DFT results

Ge₂STe (Cm, #8), (010) slab, 8.1 Å film; DFT-PBEsol; ionization energy 4.98 eV
MgHf₂O₅ (Cmcm, #63), (010) slab, 10.4 Å film; DFT (r2SCAN); ionization energy 7.47 eV
α-quartz SiO2 (P3221), (0001) surface, 12.7 Å film; PBE+D3(BJ); E_vac − E_CBM 4.53 eV [expt.: SiO2 (phase not stated): electron affinity 0.9 eV]
Mg₃SSe₂ (P3m1, #156), (11-20) slab, 6.2 Å film; PBE0@PBE; theoretical min. direct gap 4.421 eV
GeSb₂S₂Te₂ (R3m, #160), nanosheet, 2 layers; optB88-vdW (remark: doubtful); work function φ 5.34 eV
hcp elemental ruthenium, (0001) slab, 10.7 Å film; DFT-PBE; work function φ 4.92 eV [expt.: work function 5.52 eV (single crystal, (0001) face, photoemission)]
Al₂AsSb (R3m, #160), (11-20) slab, 6.3 Å film; DFT-PBEsol; ionization energy 5.10 eV
SrSi2 (P4332), (001) surface, 8.1 Å film; revTPSS (remark: doubtful: it includes the strain energy of another functional's geometry); surface energy per unit area 0.91 J/m2